When SnCl3Br (space group Pmn21) is calculated with B3LYP, the calculated lowest direct band-gap energy E_dir is 4.550 eV.
We ran HSE06 on CoIr3Sb4Te4 (space group No. 146) (+1.2% biaxial strain parallel to (0001)) and found that its calculated lowest direct band-gap energy E_dir is 1.397 eV, its strain energy is 4.925 meV per atom and its average in-plane stress (tensile positive) is 2.983 GPa.
When HgAl2Se2 (space group R-3m) (on the lattice of HgGa2Se2) is calculated with MN15, the calculated lowest direct band-gap energy E_dir is 3.607 eV.
When HP3-silicon disulfide (uniaxially strained by +2.25% along [110], zero transverse strain) is calculated with HSE12s, the calculated lowest direct band-gap energy E_dir is 4.524 eV.
We ran M11 on GeSi2 (space group I-4m2) (-3% biaxial strain in the (001) plane) and found that its calculated lowest direct band-gap energy E_dir is 5.501 eV.
We ran HSE06 on FrAu2CuSe2 (space group C2/m) (-2% uniaxial strain along [010]) and found that its calculated lowest direct band-gap energy E_dir is 2.461 eV.
We ran vdW-DF on HgPtCl6 (space group No. 12) (-1.5% [001] uniaxial strain) and found that its calculated lowest direct band-gap energy E_dir is 1.045 eV.
When Rb4HCl2Br (space group No. 10) (+0.5% [100] uniaxial strain) is calculated with LDA (VWN), the calculated lowest direct band-gap energy E_dir is 3.328 eV.
We ran HSE06 on SrMg2Sb2 (space group No. 139) and found that its calculated lowest direct band-gap energy E_dir is 1.378 eV and its median optical transition energy E_med is 3.756 eV.
We ran r2SCANh on GeGaAsSe (space group No. 156) and found that its calculated lowest direct band-gap energy E_dir is 1.262 eV.
We ran PBEsol on YLuV2O8 (space group I-4) (on the lattice of LuInV2O8) and found that its calculated lowest direct band-gap energy E_dir is 2.676 eV.
When In7PAs6 (space group No. 160) (external pressure of 8 GPa) is calculated with r2SCAN, the calculated lowest direct band-gap energy E_dir is 0.755 eV.
When MgCd2SSe2 (space group No. 156) is calculated with HSE06, the calculated lowest direct band-gap energy E_dir is 1.777 eV.
When ScInN2 (space group No. 141) is calculated with HSE06, the calculated lowest direct band-gap energy E_dir is 2.791 eV.
When Ag3P11 (space group Cm) is calculated with LDA, the calculated lowest direct band-gap energy E_dir is 1.154 eV.
When KAs4O6Br (space group No. 191) is calculated with PBEsol, the calculated lowest direct band-gap energy E_dir is 3.180 eV.
When CsInI2 (space group No. 166) is calculated with HSE06, the calculated lowest direct band-gap energy E_dir is 3.414 eV.
When Y2HfZrN2O4 (space group No. 5) is calculated with DD-RSH-CAM+SOC, the calculated lowest direct band-gap energy E_dir is 4.824 eV.
We ran HSE06 on ScGaAl2N4 (space group No. 65) and found that its calculated lowest direct band-gap energy E_dir is 3.584 eV.
When Mg2AsP7 (space group No. 1) (+1% biaxial strain parallel to (001)) is calculated with HSE06, the calculated lowest direct band-gap energy E_dir is 1.263 eV, the strain energy is 1.445 meV per atom and the average in-plane stress (tensile positive) is 1.137 GPa.
When SrCaZn2Cl8 (space group No. 82) is calculated with DD-PBE0, the calculated lowest direct band-gap energy E_dir is 7.356 eV.
When Li5AlO4 (pentalithium aluminate) (space group No. 10) is calculated with LDA, the calculated lowest direct band-gap energy E_dir is 5.189 eV.
When TaNbCo2Si2 (space group No. 115) (-1.5% biaxial strain parallel to (001)) is calculated with DD-r2SCANH+SOC (remark: doubtful: the step to a band edge, which was taken from another method's bands, may not hold here), the calculated lowest direct band-gap energy E_dir is 1.709 eV.
We ran HISS on TiRuFeGe (space group F-43m) and found that its calculated lowest direct band-gap energy E_dir is 2.079 eV and its directional harmonic mean hole mass ⟨1/m_h*⟩⁻¹ is 0.324 m0.